Calculated properties

Compound	Space group	Functional	Remark	Result
SnSi9	Imm2, No. 44	DFT (r2SCAN)	-	ΔH_f 0.1 eV atom⁻¹
Y4LaAl5	P4/mmm	DFT-LDA	doubtful: it includes the strain energy of another functional's geometry	ΔH_f -0.4 eV atom⁻¹
Li2IrIn	F-43m	DFT (r2SCAN)	-	density of states N(E) averaged over approximately E_F ± 0.2 eV 0.298 states/eV per atom; average Fermi velocity 8.304 10⁵ m/s; polarization-averaged intraband plasma energy 6.127 eV; product of resistivity and electron mean free path, averaged over directions 11.61 10⁻¹⁶ Ω m²
MgZn2Hg2Te5	Imm2, No. 44	DFT (PBEsol)	-	hole effective mass (harmonic mean over directions) 0.111 m0; Voigt–Reuss–Hill shear modulus 16.25 GPa; Hill-averaged Young's modulus 43.35 GPa; VRH Poisson's ratio 0.334; aggregate compressional wave velocity V_P 3.220 km/s